Formula; Symmetry; System; Method; Density of states within about 0.4 eV of the Fermi level [states/eV per atom]
tetragonal NiIn2Te4; I-4; neutral In vacancy (site 2 of 2), cell size N_atoms = 35; DFT (LDA); 0.739
triclinic Nb2W2Se5Te3; P1; Bi substituting for Te (site 3 of 3), on 1 of 6 sublattice sites; rev-vdW-DF2; 0.504